Computed values

## LiSiNO [Pca21], (100) surface, 7.8 Å film
PET-OMat-S+D3(BJ) (machine-learned potential) results
surface energy γ: 2.0 J m-2

## AlScGaN3 [I4mm], (110) surface, 8.6 Å film
TPSS results
remark: doubtful: it includes the strain energy of another functional's geometry
surface energy γ: 0.9 J m-2